{"formula": "Ta3B4 on H-terminated diamond(111)", "xc": "r2SCAN with HSE06 band edges", "remark": "this method failed its lab check", "n-type Schottky barrier height [eV]": 4.80, "p-type Schottky barrier height [eV]": 0.50}
{"formula": "YSi2(101) [I41/amd]/RbHoS2(10-11) [R-3m] interface", "xc": "r2SCAN+rVV10 with HSE06 band edges", "remark": "this method failed a lab check: a barrier's change between two metals on one substrate; 4f levels left out", "n-type Schottky barrier height [eV]": 0.75, "p-type Schottky barrier height [eV]": 2.40}